First-principles data

r2SCAN with HSE06 band edges + a polaron self-interaction correction gives a Ca atom occupying an Al lattice site in alpha-AlF₃ (space group R3̄c) (remark: this method missed its lab check on levels) a zero phonon line (electron capture at charge 0) of 7.46 eV, a relaxation energy (electron capture at charge 0) of 2.46 eV, a mean phonon energy (electron capture at charge 0) of 69 meV, a lower bound on the Huang Rhys factor (electron capture at charge 0) of 35.5, a classical barrier to nonradiative capture (electron capture at charge 0) of 2.53 eV and an emission width at 300 K (electron capture at charge 0) of 1.04 eV.

PBEsol on r2SCAN geometries predicts that a Li atom occupying an Al lattice site in Ru₂Al₃ (space group I4/mmm) (lowest-energy inequivalent site) (remark: not checked against measurements) has a solution energy (against bulk Li and bulk Al) of 1.52 eV.

PBEsol ΔSCF on r2SCAN+rVV10 geometries gives a surface In atom (bonded to 5 O, and to O of the adsorbate; 1.4 Å below the adsorbate-free surface's top heavy atom) beside reacted acetylacetone (enol) (split into C5H7O2 (on In) and H (on O)) on hydroxylated bixbyite In2O3(111), with 3.4 bridging OH per nm² (coverage 0.56 per nm²) (remark: other products may be lower) a core-level In 3d5/2 binding-energy shift (relative to the substrate's own line) of 0.12 eV.

rev-vdW-DF2 gives NH₂ adsorbed on Ru(0001) already carrying 9.8 CO adsorbates per square nanometre (1.02 nm² surface supercell) a shortest bond from adsorbate N to surface Ru of 2.08 Å and a N-H bond length within the adsorbate of 1.03 Å.

B3LYP-D4/C-PCM with no outer waters predicts that the dication [Bi(C₂H₈N₂)(OH)(H₂O)₄]²⁺ in water (distorted pentagonal bipyramidal, singlet, ligand bound by 2 amine N; ligand, in any protonation state: ethylenediamine) has a shortest bond length from Bi to the ligand's amine N of 2.408 Å, a longest bond length from Bi to the ligand's amine N of 2.433 Å, a bond length from Bi to hydroxide of 2.153 Å, a shortest bond length from Bi to water of 2.645 Å and a longest bond length from Bi to water of 2.870 Å.

RPBE//rev-vdW-DF2 predicts that the loss of one Cl atom from adsorbed Si₂Cl₆ to the Co/Si-terminated CoSi₂(110) surface, leaving SiCl₂SiCl₃* and Cl* (remark: DFT didn't follow the whole path; the reactant is unbound in this method, so this means little) has an activation barrier from the adsorbed reactant of 0.66 eV.

PBE0-D3(BJ) on r2SCAN+rVV10 geometries gives the reaction Si-O + CH3OH → Si-OCH3 + H-O of one molecule with one Si-O bond in phosphosilicate glass (P/Si molar ratio 0.125, simulated as Si₃₂P₄O₇₄) (one representative site, d(Si–O) = 1.62 Å, ∠Si–O–Si = 131°, attacked Si bound to 4 O, leaving O to 2 Si) (remark: the same calculation in r2SCAN+rVV10 missed its lab check on reaction energies; the glass is a bond-switching model) a reaction energy (from the free gas and the empty glass, negative if favourable) of 0.67 eV.

RPBE ΔSCF on r2SCAN+rVV10 geometries gives a surface Ti atom (bonded to 8 Si, and to Cl of the adsorbate; 0.1 Å above the adsorbate-free surface's top heavy atom; one of 3 alike) beside reacted WCl6 (split into Cl3W (on Si and Ti) and 3 × Cl (on Ti)) on TiSi₂(001) (Strukturbericht C54, clean surface) (surface concentration Γ = 0.64 nm⁻²) (remark: its lab check passed, but had no case like this; the thin slab distorts; the surface is metastable, as it has a lower form; other products may be lower) a core-level Ti 2p3/2 binding-energy shift (relative to the substrate's own line) of 0.82 eV.

r²SCAN gives an O atom (bonded to 2 Ga and 1 Zn; 3.70 Å from the defect) at an O vacancy (charge 0; the missing O was bonded to 3 Ga; nearest metals Ga at 1.4 Å, Ga at 2.2 Å, Ga at 2.8 Å, Zn at 3.3 Å and Ga at 3.3 Å) in amorphous Ga-Zn oxide (Ga:Zn = 2:1) (remark: not checked against measurements; a learned potential made the glass; with the core hole its sign may differ) an initial-state O 1s binding-energy shift (relative to its element's mean in the defect-free film) of 0.36 eV and an initial-state O 1s binding-energy shift (relative to the same atom without the defect) of 0.06 eV.

ωB97M-V/SMD//B3LYP-D4 predicts that the aqueous oxidation of the Si-H bond of an edge SiH-H group on an H-capped ten-atom silicon cage modelling the Si(100) face, by H₂O₂ with HF (concerted oxidation pathway, 3 extra explicit waters, 1 mol L⁻¹ pre-associated etchant) (remark: this method missed its lab check) has a gas-phase electronic part of the Gibbs energy barrier at 25 °C of 86.3 kJ/mol, a continuum solvation part of the Gibbs energy barrier at 25 °C of 2.7 kJ/mol, a zero-point part of the Gibbs energy barrier at 25 °C of -3.9 kJ/mol, a thermal enthalpy part of the Gibbs energy barrier at 25 °C of 1.0 kJ/mol and an entropic (-TΔS) part of the Gibbs energy barrier at 25 °C of 52.0 kJ/mol.

HSE06 ΔSCF on r2SCAN+rVV10 geometries predicts that a C atom (bonded to F and 2 C, and to Al of the surface) of intact adsorbed hexafluorobutadiene on bare (101̄0) face of AlN (surface concentration Γ = 1.08 nm⁻²) (remark: its lab check passed, but had no case like this; at best metastable, as a reacted form is lower) has a core-level C 1s binding energy (from the vacuum level of the adsorbate-free surface, calibrated to one measured line) of 291.51 eV.

r2SCAN+rVV10 predicts that atomic N adsorbed on bare Cu(110) (coverage 0.93 per nm²) has a shortest bond from adsorbate N to surface Cu of 1.94 Å.

r²SCAN predicts that an O atom (bonded to 3 Ga; 3.01 Å from the defect) at interstitial H (charge -1; as a hydroxyl; nearest metals Zn at 2.6 Å, Ga at 2.6 Å, Zn at 2.7 Å, Zn at 2.8 Å and Ga at 2.9 Å) in amorphous Ga-Zn oxide (Ga:Zn = 1:1) (remark: not checked against measurements; a learned potential made the glass; metals trap two of the electrons; without the cell's charged background, about 0.2 eV higher per unit of positive charge; with the core hole its sign may differ) has an initial-state O 1s binding-energy shift (relative to its element's mean in the defect-free film) of -0.21 eV and an initial-state O 1s binding-energy shift (relative to the same atom without the defect) of -0.25 eV.

GGA-PBEsol gives the band of the symmetric Si-O stretch of OH bonded to Si (mixed with the bend of OH bonded to Si; one mode per cell) on amorphous SiO₂ slab terminated with 2.1 O-Si(CH3)3 and 2.1 OH per nm² of surface (1.5 nm² supercell) (remark: not checked against measurements; one small patch, and a learned potential made the glass; rough, from few k-points) an infrared intensity (per cell, summed over both in-plane directions) of 44 km/mol.

HSE06 ΔSCF on r2SCAN geometries predicts that a Ga atom (with a share of the trapped electrons; neighbours O at 1.84, 1.92 and 1.98 Å; nearest metal In at 2.86 Å; 1.84 Å from the defect) at an O vacancy holding one H (charge -1; as H on metal; the missing O was bonded to 2 In, 1 Ga and 1 Zn; nearest metals Ga at 1.8 Å, In at 2.1 Å, In at 2.2 Å, Zn at 2.2 Å and In at 3.5 Å) in a-In–Ga–Zn–O with cation ratio In:Ga:Zn = 5:1:3 (remark: not checked against measurements; a learned potential made the glass; it may ionize in a larger cell; metals trap two of the electrons, and in HSE06 such forms are almost never as stable as charge +1; without the cell's charged background, about 0.2 eV higher per unit of positive charge) has a core-level Ga 2p binding-energy shift (relative to its element's mean in the defect-free film) of -0.54 eV.

ωB97X-D3(BJ) gives the gas-phase protolysis W(OH)Br4 + H2O → W(OH)2Br3 + HBr a W-Br distance (reacting bond in the first reactant) of 2.43 Å, a W-Br Mayer bond order (reacting bond in the first reactant) of 1.10, a Hirshfeld charge on the W in the first reactant of 0.50 e, a H-O distance (reacting bond in the second reactant) of 0.96 Å and a H-O Mayer bond order (reacting bond in the second reactant) of 1.00.

r2SCAN+rVV10 gives Cl on Sb's site in GaAlSb2 (space group P-4m2) (an ordered alloy) a unpaired electrons (charge +2) of 0.0, a unpaired electrons (charge 0) of 0.0, a unpaired electrons (charge -1) of 1 and a local moment on the Cl atom (charge -1, in its PAW sphere) of 0.01 μB.

B3LYP-D4/C-PCM predicts that the aqueous cleavage of the Zr-O bond of Zr(OH)F2-OZr(OH)3 (a cluster model of ZrO2) by HCl (3 further explicit waters, etchant at 1 mol/L, its parts already together, a path on which the metal first binds the new group) (remark: this method missed its lab check; the metal has fewer neighbors than in many solids, so may react far more easily than its film; the metal may hold too few waters; ωB97M-V's barriers on metals are below measured ones; forms with a further bridge, which can be much lower, were left out) has a Gibbs energy rise at 25 °C (between the two points that set ωB97M-V's barrier) of 52.0 kJ/mol.

HSE predicts that a vacancy on the Ga site near the interface of HfO₂ and GaAs (110) (in GaAs, 7.1 Å off interface 2, lower face (110) of GaAs against HfO₂, bonded to 4 As) (remark: one site in one model; the defect moves or rebonds away from this site) has a net spin moment (charge state +1) of 0.00 μB and a shortest distance across the vacancy, As-As (charge state +1) of 2.46 Å.

r2SCAN ΔSCF on r2SCAN+rVV10 geometries gives a C atom (bonded to 3 H and N; one of 6 alike) of intact adsorbed HfCp(NMe2)3 on clean (010) face of orthorhombic NiSi (Pnma, shortest axis b) (surface concentration Γ = 0.44 nm⁻²) (remark: its lab check passed, but had no case like this; the thin slab distorts; the surface is metastable, as it has a lower form) a core-level C 1s binding energy (from the Fermi level, calibrated to one measured line) of 285.79 eV.

PBEsol ΔSCF on r2SCAN geometries predicts that the vacancy–Mg complex (V_N–Mg_B) in BN (space group F4̄3m) (charge -2, atom: B with 1 N at 1.55 Å, 2 B at 1.86 to 1.87 Å and 1 Mg at 2.03 Å, 1.0 Å from the defect) (remark: such values missed their lab check, which had only other elements; the ground state's spin is unsure) has a core-level B 1s binding-energy shift (relative to the perfect crystal) of -2.84 eV.

r2SCAN+rVV10 predicts that the band of the S-H stretch of hydrogen-bonded SH2 bonded to Zn (the higher in wavenumber of 2 such; one mode per cell) at the reacting site before the step S-H* + MoO2Cl2 → S-MoO2Cl* + HCl on sphalerite-type ZnS(110) with a 2:1 mix of molecular and dissociated (SH + H) H₂S, totaling one molecule per surface Zn (1.2 nm² supercell) (remark: not checked against measurements) has an infrared intensity (per cell, field normal to the surface) of 37 km/mol.

HSE06 + one-dimensional multiphonon theory predicts that the vacancy–Mg complex (V_O–Mg_Hf) in ordered Hf₀.₅Zr₀.₅O₂ (space group Pc) (2Hf+1Zr-coordinated O site (mean 2.11 Å), net spin polarization 1 μB in the +1 charge state and 0 μB in the 0 charge state) (remark: one charge is never the lowest (negative U); the host also self-traps holes; from an extrapolated curve; such values missed their lab check badly, and real capture can be far faster) has a direct multiphonon capture cross-section at 300 K (hole capture at charge 0) of 3.9e-15 cm², a direct multiphonon capture cross-section at 150 K (hole capture at charge 0) of 3.6e-15 cm², a direct multiphonon capture cross-section at 450 K (hole capture at charge 0) of 4.2e-15 cm², a direct multiphonon capture coefficient at 300 K (hole capture at charge 0) of 2.9e-08 cm³/s and an activation energy of the capture cross-section near 300 K (hole capture at charge 0) of 0.01 eV.

harmonic transition-state theory on RPBE//rev-vdW-DF2 predicts that dissociation of adsorbed Si₃H₈ into SiH₃SiHSiH₃* and H* on Si-terminated NiSi₂(111) bearing 5.2 CH₂CHCH₂ per nm² (1.15 nm² surface supercell) (remark: the surface itself rearranges; the layer has a lower arrangement that the search missed; the layer rearranges into a lower form than its reference; the search may have missed a lower arrangement of the layer; the barrier may be too low, as DFT didn't follow the whole path; the reactant is unbound in this method, so this means little) has a log10 of the forward rate constant in s⁻¹ (200 °C) of -8.4, a log10 of the forward rate constant in s⁻¹ (300 °C) of -5.0 and a log10 of the forward rate constant in s⁻¹ (400 °C) of -2.6.